DFT results

## tetragonal Pb$_2$ZrNbO$_6$ [No. 123], under uniaxial strain of +2% in the [001] direction
GGA-PBE results
volume: 14.4 Å³/atom